Calculations on the reaction O-H* + Ru(EtCp)2 → O-Ru(EtCp)* + EtCpH (Ru(EtCp)2 = bis(ethylcyclopentadienyl)ruthenium) at a full inhibitor layer of ethanol (bound by EtOH + OH* → C2H5O* + H2O; 4.1 per nm²), less one molecule per cell, on amorphous TiO2 with 4.1×10¹⁴ OH/cm² (10 Pa gas pressure, 1.46 nm² cell) with transition-state theory on rev-vdW-DF2//r2SCAN+rVV10 (remark: not checked against measurements; an unconfirmed saddle; one patch of a glass that a learned potential made; with estimated vibrations) yield an Arrhenius activation energy Ea with the adsorbed state as initial state, T = 250 °C of 2.18 eV, a log10 of the surface reaction rate constant relative to the adsorbed state, k in s⁻¹, T = 250 °C of -8.3, a log10 of the reverse rate constant in s⁻¹ at 250 °C of 5.4 and a log10 of the reactive sticking probability at 250 °C of -21.5.

With transition-state theory on r2SCAN+rVV10, we obtain for the reaction Mo(CO)6 → Mo(CO)5* + CO on Si0.5Ge0.5(100)-(2×1) with the dangling bond of each dimer atom saturated by one H (10 Pa gas pressure, 1.22 nm² cell) (remark: this method missed its lab check on sticking probabilities; one random arrangement of the alloy) an Arrhenius activation energy Ea with the adsorbed state as initial state, T = 250 °C of 1.37 eV, a log10(A / s⁻¹) for the reaction from the adsorbed state at 250 °C of 13.7, a log10 of the surface reaction rate constant relative to the adsorbed state, k in s⁻¹, T = 250 °C of 0.5, a log10 of the reverse rate constant in s⁻¹ at 250 °C of 5.1 and a log10 of the reactive sticking probability at 250 °C of -13.0.

Calculations on the reaction MoO2Br2 → MoO2* + Br* + Br* (in which further bonds part too) on bare C54-phase TiSi2(001) (10 Pa gas pressure, 1.57 nm² cell) with transition-state theory on optB88-vdW//r2SCAN+rVV10 (remark: r2SCAN+rVV10 missed its lab check on sticking probabilities; a lower path may exist; includes a rearrangement of the surface; its electronic state is in doubt; other bonds change too; the slab has a lower form) yield an Arrhenius activation energy Ea with the adsorbed state as initial state, T = 250 °C of 0.13 eV and a log10 of the surface reaction rate constant relative to the adsorbed state, k in s⁻¹, T = 250 °C of 12.1.

With transition-state theory on optB88-vdW//r2SCAN+rVV10, we obtain for the reaction O-H* + HfCl4 → O-HfCl3* + HCl at a full inhibitor layer of methanesulfonic acid (bound by MeSO3H + OH* → CH3SO3* + H2O; 3.4 per nm²), less one molecule per cell, on amorphous SiO2 with 4.1×10¹⁴ OH/cm² (10 Pa gas pressure, 1.45 nm² cell) (remark: not checked against measurements; one patch of a glass that a learned potential made; the slab has a lower form; with estimated vibrations) an Arrhenius activation energy Ea with the adsorbed state as initial state, T = 250 °C of 0.75 eV, a log10 of the surface reaction rate constant relative to the adsorbed state, k in s⁻¹, T = 250 °C of 5.9, a log10 of the reverse rate constant in s⁻¹ at 250 °C of 11.2 and a log10 of the reactive sticking probability at 250 °C of -0.9.